DFT results

## polar orthorhombic (Pca21) Hf0.5Zr0.5O2 with La on 6.25% of the cation sites and compensating vacancies on 1.56% of the O sites, (111) film at -2% biaxial strain, one quasi-random Hf15Zr15La2O63 cell
PBEsol results
remark: not checked against measurements
lattice constant a: 5.224 Å
lattice constant b: 5.038 Å
lattice constant c: 5.091 Å

## La-substituted wurtzite AlN (33.3% cation-site substitution), stress-free, one quasi-random Al32La16N48 cell
LDA results
remark: not checked against measurements
lattice constant a: 3.347 Å
lattice constant c: 5.349 Å

## planar-constrained hexagonal h-AlN with 8.33% of the cations replaced by Ca and 8.33% by Si, clamped to the wurtzite phase's (0001) plane at -3% biaxial strain, one quasi-random Al40Ca4Si4N48 cell
r2SCAN results
remark: not checked against measurements
lattice constant a: 3.050 Å
lattice constant c: 5.524 Å

## Zn-Hf co-doped wurtzite AlN with 16.7% Zn and 16.7% Hf on the cation sites, (0001) film at -3% biaxial strain, one quasi-random Al32Zn8Hf8N48 cell
LDA results
remark: not checked against measurements
lattice constant a: 3.097 Å
lattice constant c: 5.150 Å